DFT results

SiO₂(0.5 nm)/HfO₂(1.8 nm)/HfN heterostructure whose capping and oxygen planes respectively contain 1 Sr and 2 N atoms / our DFT code (LDA) / threshold voltage: 0.261 V / log10 of the gate leakage: -2.51 A/cm² / effective work function: 4.46 eV / work of separation: 6.64 J/m²
TiC electrode on HfO₂/SiO₂ (2.1 nm/0.5 nm) with 2 cap-plane Zr, 3 oxygen-plane and 4 contact-plane vacancies, and the second plane containing both 2 N and 1 O / drift-diffusion with the PBEsol/HSE06 barrier / threshold voltage: 0.284 V
WC–HfO₂–SiO₂ heterostructure with 2.2 nm of HfO₂, 0.4 nm of SiO₂, an oxygen plane hosting 1 N and a contact plane hosting 3 Pt / our DFT code (LDA) / threshold voltage: 0.631 V / log10 of the gate leakage: -5.93 A/cm² / channel charge: 1.33 10¹²/cm² / effective work function: 4.83 eV / work of separation: 4.27 J/m²
TiN on 2.4 nm HfO2 and 0.7 nm SiO2, oxygen plane with 3 N / our DFT code (PBE) / threshold voltage: -0.0209 V / log10 of the gate leakage: -5.04 A/cm² / effective work function: 4.19 eV / work of separation: 6.93 J/m²
TaC on 1.8 nm HfO2 and 0.5 nm SiO2, oxygen plane with 1 C and 2 N, contact plane with 3 Hf and 1 W / our DFT code (PBE) / threshold voltage: -0.0115 V / log10 of the gate leakage: -1.40 A/cm² / channel charge: 13.7 10¹²/cm² / effective work function: 4.18 eV / work of separation: 7.72 J/m²
MoC on 1.8 nm HfO2 and 0.7 nm SiO2, oxygen plane with 3 N, contact plane with 3 Al and 1 Ga / our DFT code (PBE) / threshold voltage: 0.678 V / log10 of the gate leakage: -6.28 A/cm² / effective work function: 4.88 eV / work of separation: 5.92 J/m²
ZrN electrode on 2.3-nm-thick HfO₂ and 0.7-nm-thick SiO₂ with 2 aluminum atom(s) in the capping plane, 3 oxygen-plane and 4 contact-plane sites unoccupied, and 2 oxygen atom(s) in the second plane / VASP (PBE) / threshold voltage: 0.289 V / channel charge: 5.65 10¹²/cm² / effective work function: 4.50 eV
high-κ/metal gate stack of NbN, 1.4 nm HfO₂ and 0.8 nm interfacial SiO₂ whose cap plane holds 1 Al, oxygen plane 3 N, contact plane 4 W and second plane 4 C / VASP (PBE) / threshold voltage: 0.147 V / log10 of the gate leakage: -2.06 A/cm² / channel charge: 8.44 10¹²/cm² / effective work function: 4.35 eV